Simulation summary

Crystal & Space group & System & Method & Remark & Result \\
\hline
AlB₅As₆ & Amm2, no. 38 & at 0.5 gigapascals & GFN1-xTB (tight binding) & - & density of states within about 0.4 eV of the Fermi level 0.108 states/eV per atom \\
TiCoSi & Pnma, no. 62 & - & GGA-PBE & - & density of states within about 0.4 eV of the Fermi level 0.765 states/eV per atom \\
RbOs₂C₆ & Fd3̄m, no. 227 & - & r²SCAN+rVV10 & - & density of states within about 0.4 eV of the Fermi level 0.379 states/eV per atom \\
MnFePd & Cm, no. 8 & fixed MnFeNi cell & GGA-PBE & - & density of states within about 0.4 eV of the Fermi level 1.073 states/eV per atom; largest spin moment on one atom 1.533 μB \\
ZrTa₅C₆ & P3̄m1, no. 164 & uniaxial [112̄0] strain of +2% & r2SCAN meta-GGA & - & density of states within about 0.4 eV of the Fermi level 0.288 states/eV per atom; energy relative to the unstrained cell 7.049 meV/atom; uniaxial stress, positive in tension 9.701 GPa \\
Ta₂W₃Ge₅Si₅ & Cm, no. 8 & uniaxial [010] strain of -3.6% & GGA-PBEsol & - & density of states within about 0.4 eV of the Fermi level 0.263 states/eV per atom; energy relative to the unstrained cell 26.55 meV/atom; uniaxial stress, positive in tension -16.65 GPa \\
Ti₃VO₈ & P2/m, no. 10 & - & r2SCAN meta-GGA & - & density of states within about 0.4 eV of the Fermi level 0.173 states/eV per atom; spin polarisation near the Fermi level 99.05 %; largest spin moment on one atom 0.841 μB \\
HfTiOs₂As₂ & Amm2, no. 38 & -1% isotropic strain within the (100) plane & DFT-LDA & doubtful: the average over energy may be far from the value at the Fermi level itself, and can even change the other way & density of states within about 0.4 eV of the Fermi level 0.548 states/eV per atom \\
VCo2PtSi2 & P21/m & - & GGA-PBEsol & - & density of states within about 0.4 eV of the Fermi level 0.875 states/eV per atom \\
Ta₄AlTe₄Se₄ & F4̄3m, no. 216 & - & r2SCAN meta-GGA & doubtful & density of states within about 0.4 eV of the Fermi level 0.404 states/eV per atom \\
ordered Hf₀.₅Zr₀.₅N & P3m1, no. 156 & - & LAK & - & density of states within about 0.4 eV of the Fermi level 0.243 states/eV per atom \\
RuV3O8 & Pmmm & - & r2SCAN meta-GGA & doubtful & density of states within about 0.4 eV of the Fermi level 0.450 states/eV per atom; spin polarisation near the Fermi level 67.49 %; largest spin moment on one atom 0.976 μB \\
CoAl (cobalt monoaluminide) & R3̄m, no. 166 & spin-restricted & rSCAN & - & density of states within about 0.4 eV of the Fermi level 0.949 states/eV per atom \\
Ba₃CoTa₂O₉ (barium cobalt tantalate) & P3̄m1, no. 164 & - & r2SCAN meta-GGA & - & density of states within about 0.4 eV of the Fermi level 0.244 states/eV per atom; spin polarisation near the Fermi level -100 %; largest spin moment on one atom 2.688 μB \\
As3Ga3N4Sb2 & P3m1 & at 3 GPa & r2SCAN meta-GGA & - & density of states within about 0.4 eV of the Fermi level 0.320 states/eV per atom \\
Mo₂SbTe₃ & P3m1, no. 156 & - & PBE+D3(BJ) & - & density of states within about 0.4 eV of the Fermi level 0.756 states/eV per atom \\
VNbO₄ & I4̄m2, no. 119 & spin-restricted & GGA-PBE & - & density of states within about 0.4 eV of the Fermi level 0.462 states/eV per atom \\
RbVMnO₆ & Imma, no. 74 & - & RPBE & - & density of states within about 0.4 eV of the Fermi level 0.496 states/eV per atom; spin polarisation near the Fermi level 80.89 %; largest spin moment on one atom 1.202 μB \\
ordered WGe₀.₈Si₁.₂ & Cm, no. 8 & +1% isotropic strain within the (001) plane & GGA-PBEsol & - & density of states within about 0.4 eV of the Fermi level 0.183 states/eV per atom; energy relative to the unstrained cell 4.304 meV/atom; mean in-plane stress, positive in tension 4.818 GPa \\
VO₂ (vanadium(IV) oxide) & I4/m, no. 87 & - & GGA-PBEsol & - & density of states within about 0.4 eV of the Fermi level 0.474 states/eV per atom; spin polarisation near the Fermi level 83.95 %; largest spin moment on one atom 1.015 μB; energy relative to the Pnma structure 15.40 meV/atom \\
WTiRu₂O₈ & P2/m, no. 10 & +1.5% uniaxial deformation along [001], cell otherwise fixed & r2SCAN meta-GGA & - & density of states within about 0.4 eV of the Fermi level 0.515 states/eV per atom; energy relative to the unstrained cell 2.108 meV/atom; uniaxial stress, positive in tension 4.828 GPa \\
ZrNb₅N₆ & Cmmm, no. 65 & at 12 gigapascals & WC & - & density of states within about 0.4 eV of the Fermi level 0.431 states/eV per atom \\
ordered Nb₀.₇₅Ta₀.₂₅O₂ & C222, no. 21 & - & GGA-PBE & - & density of states within about 0.4 eV of the Fermi level 0.203 states/eV per atom \\
V₂CoNiSi₈ & R3m, no. 160 & - & GGA-PBE & - & density of states within about 0.4 eV of the Fermi level 0.453 states/eV per atom \\
RuVO₄ & P2₁/c, no. 14 & - & GGA-PBE & - & density of states within about 0.4 eV of the Fermi level 0.806 states/eV per atom \\
TaNb₂MoCo₈ & R3m, no. 160 & +2% isotropic strain within the (0001) plane & GGA-PBE & - & density of states within about 0.4 eV of the Fermi level 1.507 states/eV per atom; spin polarisation near the Fermi level -9.25 %; largest spin moment on one atom 0.659 μB \\
LiCuTi₄S₈ & F4̄3m, no. 216 & +2% uniaxial deformation along [111], cell otherwise fixed & GGA-PBE & doubtful & density of states within about 0.4 eV of the Fermi level 0.502 states/eV per atom \\
ordered Hf₀.₁₂₅Ti₀.₈₇₅Si & Cm, no. 8 & -2.4% uniaxial deformation along [010], cell otherwise fixed & DFT-LDA & - & density of states within about 0.4 eV of the Fermi level 0.375 states/eV per atom; energy relative to the unstrained cell 8.403 meV/atom; uniaxial stress, positive in tension -7.480 GPa \\
TiMo₂TaSe₈ & Pmm2, no. 25 & - & rVV10 & - & density of states within about 0.4 eV of the Fermi level 0.569 states/eV per atom \\
Cu₃Mn & Pmmm, no. 47 & - & GGA-PBEsol & - & density of states within about 0.4 eV of the Fermi level 0.617 states/eV per atom; largest spin moment on one atom 3.290 μB \\
Al₄Zr₂C₅ & R3̄m, no. 166 & - & r2SCAN meta-GGA & - & density of states within about 0.4 eV of the Fermi level 0.152 states/eV per atom \\
Mn₃CuZn₄ & Im3̄m, no. 229 & -3% isotropic strain within the (111) plane & DFT-LDA & - & density of states within about 0.4 eV of the Fermi level 0.597 states/eV per atom; largest spin moment on one atom 2.961 μB \\